Compound; Space group; Theory; Shear modulus μ [GPa]; E-modulus [GPa]
AsLiO6Te; P-31c; r2SCAN; 42; 108
Mn3Ni3Ru2Sc2Zr2; P-6m2; r2SCAN; 66; 170
BiGe2Pd6; P-62c; r2SCAN+rVV10; 32; 90
BiKO2; C2/c; r2SCAN; 19; 49
AlSe4V2; P-1; r2SCAN+rVV10; 46; 114
AuBi3Ni; P21/m; r2SCAN+rVV10; 18; 50
NbPt; Pmmm; r2SCAN; 84; 224
Li2O8PtTi2Zn; P212121; r2SCAN; 57; 149
Ag2CaCd10; Fmmm; r2SCAN+rVV10; 23; 62
N3TaZr; Cmcm; PBEsol; 155; 392
Bi2C2Hf4Zn; R3m; r2SCAN; 34; 87
FeAsO4; P-1; r2SCAN+U+rVV10; 29; 69
Fe8O14Ti; R3; r2SCAN+U; 87; 229
O8Sn3Zr; Pmmm; r2SCAN; 98; 253
Ni2Pt2As5; P-6m2; r2SCAN; 38; 103
Cl6K2Pa; P21/c; r2SCAN+rVV10; 4; 12
B10La9Pt26; I4/mmm; r2SCAN; 57; 152
K4In2O5; P21/c; r2SCAN; 18; 47
Ba2AgSi3; Fddd; r2SCAN; 39; 95
InMgO2; R-3m; r2SCAN+U; 42; 112
Zr32BC24N7; P4/mmm; r2SCAN; 180; 431
Co4Fe3V; Im-3m; r2SCAN; 119; 298
HfMg3N6O3Ti5; C2/m; r2SCAN; 172; 414
Ir5Rh3; P4/mmm; r2SCAN; 209; 521